1. HfZrAu$_2$Ge$_4$ (space group P4mm), Ga replacing Ge (next to 4 Au and 4 Hf), 1 out of 16: DFT-r2SCAN near-Fermi-level density of states (DOS, window half-width ≈ 0.4 eV) 0.409 states/eV per atom
2. VPt3 (space group Pm-3m), Sr substituting for V, 1 in 8: MACE-MPA-0 (machine-learned potential) substitution energy 0.72 eV
3. ordered Zr$_{0.5}$Ti$_{0.5}$I$_2$, Ta replacing Zr in a sheet, 1 out of 6: HISS (remark: doubtful) E$_{vac}$ − E$_{CBM}$ 3.40 eV
4. RbAu$_3$Si (space group R3), neutral Kr at an interstitial site, 35-atom host supercell: r²SCAN+SOC calculated HOMO-LUMO gap 0.000 eV